rhombohedral MgCd2HgTe4(11-20) surface [R3m, #160], thickness t = 6.9 Å / DFT-r2SCAN / surface energy 0.29 J/m2
MgYAuAg, (110) thin film, thickness ~7 Å, In replacing the outermost Ag atoms / DFT-HSE06 / density of states within about 0.2 eV of the Fermi level 0.472 states/eV per atom
La2Ir4GaSi3 [P-4m2], neutral Si vacancy (5-fold site), 30-atom cell, from the pure elements / DFT-HSE06 (remark: doubtful: it includes the strain energy of another functional's geometry) / formation energy 3.59 eV
triclinic AgGa4Al3 [P-1, #2], neutral aluminum vacancy defect (12-fold site), 32-atom supercell, referenced to the pure elements / DFT-PBEsol (remark: doubtful) / formation energy 0.34 eV
tetragonal LaAg6Al2 [P4/mmm, #123], neutral lanthanum vacancy defect, 36-atom supercell / DFT-HSE06 / density of states within about 0.4 eV of the Fermi level 0.363 states/eV per atom
tetragonal TaNbW4Mo2 [P-4m2, #115], zirconium incorporated on the tungsten sublattice (site 1 of 3), dopant: Zr, 12.5% / DFT-r2SCAN / density of states within about 0.4 eV of the Fermi level 0.553 states/eV per atom
hexagonal TiS(11-20) surface [P6_3/mmc, #194], thickness t = 4.8 Å / PBEsol+DMFT / largest lasting moment of a d shell in the paramagnet 0.450 μB / largest instantaneous moment of a d shell 1.619 μB / mass enhancement of the quasiparticles 1.357
1T-NbTe2 [P-3m1], sheet, 1 layer / DFT-r2SCAN / work function 4.71 eV
cubic ordered Mg0.25Cd0.75Te [P-43m, #215] / DFT-r2SCAN / hole mass (harmonic mean over directions) 0.276 m_e / shear modulus (Hill average) 13.96 GPa / Young's modulus (Hill average) 37.49 GPa / elastic constant C11 51.06 GPa / elastic constant C12 34.24 GPa / elastic constant C44 19.60 GPa
monoclinic Y2C3N6 [C2/m, #12], gallium incorporated on the carbon sublattice (site 1 of 2), 1/9 substitution / DFT-HSE06 / calculated widest gap near the Fermi level 2.972 eV / calculated gap between filled and empty levels 0.898 eV / net spin moment of the cell 1 μB / largest spin moment on one atom 0.326 μB
tetragonal MgSc2InN [P4/mmm, #123], neutral magnesium-on-scandium antisite, 30-atom supercell, referenced to the pure elements / PET-OMat-S (machine-learned potential) / formation energy 1.36 eV
Cd2SSe [P-4m2], P substituting for Se, 1 in 8 / EV93 (remark: doubtful) / net spin moment of the cell 0.342 μB / largest spin moment on one atom 0.082 μB
trigonal Ba3NiGe2O8 [P-3m1, #164], nitrogen incorporated on the oxygen sublattice (5-fold site), 1/16 substitution / DFT-r2SCAN / calculated widest gap near the Fermi level 0.790 eV / calculated gap between filled and empty levels 0.475 eV
ZnGaAsS [R3m], (11-20) surface, 5.9 Å film / SG4 / ionization energy 5.39 eV
hexagonal Li2S(11-20) surface [P6_3/mmc, #194], thickness t = 3.9 Å / LAK / electron affinity 1.69 eV
tetragonal Fe2CoAl4 [I4/mmm, #139], neutral aluminum interstitial, 28-atom supercell, referenced to the pure elements / SevenNet-l3i5 (machine-learned potential) / formation energy -0.21 eV